| Formula | Symmetry | System | Method | Result |
|---|---|---|---|---|
| ordered Ga0.75Al0.25P | No. 215 | Bi substituting for Ga, ordered alloy | r2SCAN meta-GGA | no. of unpaired e⁻ (charge +2) 0.0; no. of unpaired e⁻ (charge +1) 1; no. of unpaired e⁻ (charge 0) 0.0; m_loc(Bi), q = +1, PAW-sphere projection 0.00 μ_B |
| alpha-quartz GeO2 | No. 152 | Bi substituting for Ge | r2SCAN meta-GGA | no. of unpaired e⁻ (charge +1) 0.0; no. of unpaired e⁻ (charge 0) 1; no. of unpaired e⁻ (charge -1) 0.0; m_loc(Bi), q = 0, PAW-sphere projection 0.08 μ_B |